DFT results

Q: What does r²SCAN give for Cs2MgGe4 (space group #56)?
A: The density is 3.50 g/cm³, the energy above competing phases is 77 meV/atom and the cohesive energy is 2.86 eV/atom.